DFT results

GGA-PBEsol run on the Σ57 (871)[-111] symmetric tilt grain boundary in bcc W (remark: the same calculation in r2SCAN missed its lab check) finished: grain boundary energy = 1.984 J/m²
transition-state theory on ωB97M-V//r2SCAN+rVV10 run on amorphous SiO2 with 4.1 OH per nm², reaction [C2H3O2]* + RuCp2 → C5H5* + [C2H3O2]Ru(C5H5) (RuCp2 = bis(cyclopentadienyl)ruthenium) at a full inhibitor layer of acetic acid (bound by AcOH + OH* → C2H3O2* + H2O; 3.4 per nm²), 1.45 nm² cell, gas at 10 Pa (remark: not checked against measurements; from a constrained structure, not a true saddle; one patch of a glass that a learned potential made; the slab has a lower form; with estimated vibrations) finished: log10 of the first-order rate constant for reaction of the adsorbed species, in s⁻¹, at 250 °C = -27.4
ωB97M-V//ωB97X-D3(BJ) run on gaseous Si(OMe)2(OEt), name: ethoxodimethoxosilicon finished: cation energy change on optimisation from the neutral molecule's geometry = -1.64 eV, energy change of the anion on relaxation from the neutral geometry = -0.90 eV
scalar-relativistic MP2 run on two-atom system of uncharged He and Os in free space, lowest-lying state found, measured from the free-atom dissociation limit (remark: not checked against measurements) finished: E_int at R = 0.1 Å = 9336.7 eV, E_int at R = 0.125 Å = 6374.7 eV, E_int at R = 0.15 Å = 4547.2 eV, E_int at R = 0.2 Å = 2515.2 eV, E_int at R = 0.25 Å = 1527.9 eV, E_int at R = 0.3 Å = 999.6 eV
HSE06 on r2SCAN geometries run on a-In–Ga–Zn–O with cation ratio In:Ga:Zn = 2:3:1, In atom (neighbours O at 2.10, 2.12, 2.13, 2.25 and 2.27 Å; nearest metal Ga at 3.09 Å; 4.74 Å from the defect) at an O vacancy (charge +1; the missing O was bonded to 1 In, 1 Ga and 1 Zn; nearest metals In at 1.9 Å, Zn at 2.3 Å, Ga at 2.6 Å, In at 3.0 Å and In at 3.2 Å) (remark: not checked against measurements; a learned potential made the glass; this method's Ga and In couplings were 30 to 70% too small in two measured radicals; the isotropic part lacks core polarization; this form is never the stable one in HSE06) finished: isotropic hyperfine parameter a for In-115 = 72.1 MHz, A_min(¹¹⁵In) (hyperfine principal value of smallest magnitude) = 70.8 MHz, principal value of A(¹¹⁵In) with the second-largest magnitude = 71.0 MHz, principal value of A(¹¹⁵In) with the largest magnitude = 74.7 MHz
r2SCAN-D4//ωB97X-D3(BJ) run on gas-phase dissociative ionization e⁻ + Ru(Me-amd)(CO)2 → Ru(CO)2 + Me-amd⁺ (rearranged) + 2 e⁻, Me-amd: N,N'-dimethylacetamidinato (remark: not checked against measurements) finished: reaction threshold energy from thermochemistry at 0 K = 12.17 eV
HSE06 on r2SCAN geometries run on InGaZnO₄ (amorphous, quench rate = 270 K/ps), O atom (bonded to 1 In and 3 Zn; 3.91 Å from the defect) at an O vacancy holding one H (charge +1; as H on metal; the missing O was bonded to 2 In and 2 Zn; nearest metals Zn at 2.0 Å, Zn at 2.0 Å, In at 2.1 Å, Zn at 3.2 Å and Ga at 3.3 Å) (remark: such values missed their lab check; a learned potential made the glass; includes a lasting rearrangement of the glass) finished: ¹⁷O C_Q = 3.25 MHz
HSE06 on r2SCAN+rVV10 geometries run on unsupported (101) nanosheet comprising 8 cationic layers of orthorhombic Pca21-HfO₂, clean slab at +3% equibiaxial strain, polar axis along [001] (remark: this method missed its lab check; it may have no barrier to the lower form; only metastable; the k-mesh can miss a band edge) finished: ionisation energy I from bulk Ev at the surface with positive bound charge = 6.50 eV, ionization energy from the bulk VBM at the negative polar surface = 8.04 eV
GGA-PBEsol run on Mo 3-mer on clean Si(100) reconstructed p(2×2) with buckled dimers, adsorption only, no surface reaction (remark: the same calculation in r2SCAN+rVV10 missed its lab check; an atom lies within the surface; may include a change of the surface itself; rests on an intact structure that is metastable against reacting with the surface; the flat form isn't level) finished: energy of the heaped or upright form less the flat-lying form = -0.34 eV
r2SCAN+rVV10 run on a 5-atom Au cluster on Ir(111), lowest form found, unreacted with the surface (remark: this method missed its lab check; a larger cell may hold a lower, longer shape) finished: dissociation energy for loss of one atom as an isolated adatom = 0.37 eV
RPBE//rev-vdW-DF2 run on dissociation of adsorbed SiI₃ into adsorbed SiI₂ and adsorbed I on the Si-terminated (021) surface of C49-TiSi₂ (indexed with a < c < b) (remark: not checked against measurements; the surface itself rearranges; an adsorbate has partly split) finished: ΔE of reaction with adsorbates at infinite separation = -0.76 eV
TASK on r2SCAN+rVV10 geometries run on shorted FeCAP made of (001)-oriented Pca21 Hf₀.₅Zr₀.₅O₂ and Mo(110) electrodes, film: 8 cation layers, ordered alloy, single domain, electrodes: BCC Mo strained to film, interfaces: abrupt, polarization reference: cubic fluorite (remark: not checked against measurements) finished: Ez in the film (+z along the out-of-plane polarization) = -1.3 MV/cm
RPBE//rev-vdW-DF2 run on the reaction cyclo[C(CCH)CHCH(O)CHCH]* + O* → cyclo[C(CC)CHCH(O)CHCH]* + OH* on Ru(10-11) (remark: not checked against measurements) finished: ΔE of reaction with adsorbates at infinite separation = 0.59 eV
LAK ΔSCF on r2SCAN geometries run on amorphous In-Ga-Zn oxide (In:Ga:Zn = 2:2:1), O atom (neighbours Ga at 1.86 Å (which has 4 O), Ga at 1.87 Å (4 O), In at 2.17 Å (6 O)), defect-free, quenched sample 8 (remark: not checked against measurements; a learned potential made the glass) finished: O 1s chemical shift in binding energy, referenced to the average of all O sites in the defect-free film = 0.72 eV
B3LYP-D4/C-PCM run on fourth transition state in the aqueous oxidation of the Si-H bond of SiHF2-H by HO2⁻, 3 further explicit waters, etchant at 1 mol/L, multistep oxidation; at this point: 4 H transfers finished: Si-H bond distance (bond to the leaving group) = 1.476 Å, imaginary frequency magnitude = 898 cm-1
transition-state theory on rev-vdW-DF2//r2SCAN+rVV10 run on a-Si₃N₄ with 4.3 NH₂/nm² and 4.3 NH/nm², reaction [C11H19O2]* + Ru(tmm)(CO)3 → [C11H19O2]Ru(tmm)(CO)2* + CO (Ru(tmm)(CO)3 = tricarbonyl(trimethylenemethane)ruthenium) at a full inhibitor layer of 2,2,6,6-tetramethyl-3,5-heptanedione (enol) (bound by Hthd + NH2* → C11H19O2* + NH3; 1.7 per nm²), 10 Pa gas pressure, 1.16 nm² cell (remark: not checked against measurements; an unconfirmed saddle; its edge-sharing tetrahedra may be unusually reactive; one patch of a glass that a learned potential made; the slab has a lower form; with estimated vibrations) finished: kB T² d ln k/dT for the reaction from the adsorbed state at 250 °C = 2.56 eV, log10 of the first-order rate constant for reaction of the adsorbed species, in s⁻¹, at 250 °C = -11.2, log10 kr (reverse reaction, kr in s⁻¹) at 250 °C = 8.4, base-10 logarithm of the reactive sticking coefficient, 250 °C = -25.5